Computed values

| Compound | System | Theory | Remark | Result |
|---|---|---|---|---|
| amorphous Si3N4 with 4.3 NH2 and 4.3 NH per nm² | MoO2Cl2 adsorbed on a full inhibitor layer of octylphosphonic acid (bound by OctPO3H2 + NH2* → PC8H18O3* + NH3; 4.3 per nm²), less one molecule per cell,, 1.16 nm² cell | transition-state theory on HSE06-D3(BJ)//r2SCAN+rVV10 | not checked against measurements; one patch of a glass that a learned potential made; the reference layer relaxed to a lower form; the slab has a lower form; with estimated vibrations | log10 of the rate constant of molecular desorption in s⁻¹ (250 °C) 11.9; log10 of the rate constant of molecular desorption in s⁻¹ (400 °C) 12.9 |
| bare Cu(100) | bis(ethylcyclopentadienyl)ruthenium adsorbed on a full inhibitor layer of butanethiol (bound by BuSH → C4H9S* + ½ H2; 5.9 per nm²), less one molecule per cell,, 1.01 nm² cell | transition-state theory on rev-vdW-DF2//r2SCAN+rVV10 | not checked against measurements; crowded by its periodic images; the reference layer relaxed to a lower form; with estimated vibrations | log10 of the rate constant of molecular desorption in s⁻¹ (150 °C) 12.0 |
| bare W(110) slab | H2 adsorbed on a full inhibitor layer of benzenethiol (bound by PhSH → C6H5S* + ½ H2; 2.0 per nm²), 1.48 nm² cell | transition-state theory on rev-vdW-DF2//r2SCAN+rVV10 | r2SCAN+rVV10 missed its lab check on layers' densities and losses | log10 of the rate constant of molecular desorption in s⁻¹ (150 °C) 12.7; log10 of the rate constant of molecular desorption in s⁻¹ (250 °C) 12.6; log10 of the rate constant of molecular desorption in s⁻¹ (350 °C) 12.6; log10 of the rate constant of molecular desorption in s⁻¹ (450 °C) 12.5 |
| amorphous HfO₂ with 6.7 OH/nm², functionalized by O-H* + MoOF₄ → O-MoOF₃* + HF | H2 adsorbed, 1.19 nm² cell | transition-state theory on optB88-vdW//r2SCAN+rVV10 | not checked against measurements; one patch of a glass that a learned potential made; the precursor's own reaction is doubtful | log10 of the rate constant of molecular desorption in s⁻¹ (150 °C) 12.9; log10 of the rate constant of molecular desorption in s⁻¹ (250 °C) 12.9; log10 of the rate constant of molecular desorption in s⁻¹ (350 °C) 12.9; log10 of the rate constant of molecular desorption in s⁻¹ (450 °C) 12.9 |